Computed values

compound, case, functional, γ_surf [J m-2]
rutile MgF2(1 1 0) slab, 13.1 Å slab, DFT (PBEsol), 0.67